Within hybrid DFT (HSE06), B$_{Si}$ in quartz (SiO$_2$) (No. 154) (net magnetization 2 μB (q = +1), 1 μB (q = 0), metastable geometry for q = +1) (remark: the same atoms are lower as another defect) is found to have a generalized coordinate change ΔQ, charge states +1/0 of 4.20 amu^½ Å and a peak atomic displacement for the +1/0 charge-state pair of 0.59 Å.